First-principles data

Li₂ZnH [R-3m, rhombohedral] | r2SCAN | computed band gap Eg 0.0 eV